First-principles data

PBE0-D3(BJ) on r²SCAN+rVV10 geometries predicts that the reaction Si-O + NH3 → Si-NH2 + H-O of one molecule with one Si-O bond in SiO2 glass of ordinary density modelled by the bond-switching method (a single typical 1.61 Å bond between the attacked Si (bound to 4 O) and the leaving O (bound to 2 Si, bond angle 132°)) (remark: barely checked against measurements; the glass is a bond-switching model; probably about 0.2 eV too low, to judge by coupled cluster on molecules; the attacked bond doesn't fully break) has a transition-state energy relative to the gas-phase molecule and pristine glass of 1.79 eV and a barrier to reaction from the molecule's energetically most favourable state beside the bond of 2.03 eV.